orthorhombic Ni3Mo4 [Cmmm], Fe substitutional on Mo (FeMo) (15-fold site), 1/16 substitution / HSE / spin polarisation near the Fermi level 7.24 % / net spin moment of the cell 12.36 μB / largest spin moment on one atom 3.431 μB
tetragonal Fe3RuSr4O12 [P4/mmm], neutral interstitial B atom (B_i), 40-atom simulation cell / r²SCAN / spin polarisation near the Fermi level -76.72 % / largest spin moment on one atom 3.751 μB
cubic Co3Cr [Pm-3m] / GGA-PBEsol / spin polarisation near the Fermi level -29.70 % / shear modulus (Hill average) 166.3 GPa / Young's modulus (Hill average) 390.0 GPa / elastic constant C11 343.3 GPa / elastic constant C12 125.7 GPa / elastic constant C44 221.1 GPa
hexagonal BiTiSe2 [P-6m2] / BEEF-vdW (remark: doubtful) / spin polarisation near the Fermi level 11.10 %
cubic CuFr2F6 [Fm-3m], O substitutional on F (OF), 1/24 substitution / r²SCAN (remark: doubtful) / spin polarisation near the Fermi level 97.51 % / net spin moment of the cell 3 μB / largest spin moment on one atom 1.074 μB
Y6GaTe5 [C2/m], Ti substituting for Y (site 1 of 2), 1 in 18 / r²SCAN / spin polarisation near the Fermi level 3.24 %
hexagonal Zn2NiSr2P3 [P63/mmc], Zr substitutional on Sr (ZrSr), 1/12 substitution / r²SCAN+rVV10 (remark: doubtful) / spin polarisation near the Fermi level -10.71 % / net spin moment of the cell 0.606 μB / largest spin moment on one atom 0.168 μB
tetragonal RuSrO3 [I4/mcm], Cr substitutional on Ru (CrRu), 1/8 substitution / r²SCAN / spin polarisation near the Fermi level -44.47 %
tetragonal Au2EuGe2(100) [I4/mmm], 4.4 Å thick film / GGA-PBEsol / spin polarisation near the Fermi level 51.11 % / largest spin moment on one atom 6.838 μB
tetragonal Cr4W3V [P4/mmm], Fe substitutional on vanadium (Fe_V), 1/4 substitution / r²SCAN (remark: doubtful) / spin polarisation near the Fermi level -7.36 % / net spin moment of the cell 5.148 μB / largest spin moment on one atom 1.363 μB
tetragonal MoSrF6(110) [I4/m], 8.7 Å thick film / AM05 / spin polarisation near the Fermi level 100 % / largest spin moment on one atom 1.543 μB
Y3Fe2B2N3 [I4/mmm], (100) surface, 3.4 Å film / DFT-LDA (remark: doubtful) / spin polarisation near the Fermi level -18.77 %